Simulation summary

stibnite (antimony(III) sulfide), point defect Ta(Sb), on the 4c site with 5 S neighbours at a mean 2.70 Å by DFT-HSE06 -> Ta–S nearest-neighbour bond length for charge +2 2.33 Å, displacement of Ta from the lattice site in charge state +2 0.26 Å, Ta–S nearest-neighbour bond length for charge +1 2.43 Å, displacement of Ta from the lattice site in charge state +1 0.23 Å, Ta–S nearest-neighbour bond length for charge -1 2.36 Å, displacement of Ta from the lattice site in charge state -1 0.26 Å